Within RPBE ΔSCF on r²SCAN+rVV10 geometries, a surface Co atom (bonded to 9 Co, and to 2 C and Ru of the adsorbate; 0.1 Å above the adsorbate-free surface's top heavy atom) beside intact adsorbed (benzene)(1,3-cyclohexadiene)ruthenium on adsorbate-free Co(0001) (areal coverage of 1.19 per square nanometer) (remark: its lab check passed, but had no case like this; partly dissociated, with a bond stretched by over 18%; its calibration, in a metal, may not carry over; about the mean of a spin-split line) is found to have an E_B(Co 2p3/2) (E_F = 0, calibrated to one experimental line) of 778.38 eV.